Computed values

* hexagonal SnAs (10-10) (P63/mmc, no. 194), 3.4 Å film: DFT-HSE06 calculated band gap 0.00 eV